DFT results

DFT (r2SCAN) gives InO(OH) (Pmn21) a formation enthalpy of -1.57 eV atom⁻¹.
DFT (r2SCAN) gives LaGa2Al2 (I4/mmm) a formation enthalpy of -0.55 eV atom⁻¹.
DFT (r2SCAN) gives BaCu2O2 (I41/amd) a formation enthalpy of -1.50 eV atom⁻¹.
DFT (r2SCAN) predicts that NaCuFe2Te3S (Cm) has a net magnetic moment μ of 0.00 μB per atom.
r2SCAN+rVV10 gives ZnZr2N2Cl4 (R-3m) a net magnetic moment μ of 0.00 μB per atom.
hybrid DFT (HSE06) gives Rb2HgTe (Fm-3m) a calculated minimum direct band gap of 2.63 eV.
DFT (r2SCAN) gives V3Ni6C2 (I4/mmm) a D_calc of 7.75 g/cc, an energy above the convex hull of competing phases of 124 meV atom⁻¹, a cohesion energy of 5.39 eV atom⁻¹ and an electronic density of states at the Fermi level N(E_F) of 0.77 per eV per atom.
DFT (r2SCAN) predicts that ScMn2B2 (I4/mmm) has a bulk modulus K of 144 GPa.